Simulation summary

formula & symmetry & method & width of the hyperbolic region [eV] & mean imaginary dielectric constant ε₂ due to interband transitions at wavelengths of 800 to 2500 nm \\
\hline
Ca-Bi compound Ca$_{3}$Bi$_{5}$ & I$\bar{4}$m2, no. 119 & r2SCAN+rVV10 & 0.00 & 55 \\